AlTaO₄(110) surface (space group I4₁md), 6.9 Å film by DFT-LDA (remark: doubtful: it includes the strain energy of another functional's geometry) → surface energy 1.52 J/m²